W_Ti substitutional defect at the interface between TiSi(101) and Si(001), incorporated dose: 1.69x10^14 at/cm2 | DFT-HSE06 (remark: an idealized interface; the same calculation in r2SCAN failed its lab check) | relative energy (Ti site in the 2nd atomic layer of TiSi vs. main interface site): 0.00 eV | substitutional impurity energy on the titanium site in the bulk region of TiSi, referenced to the principal interface site: 0.13 eV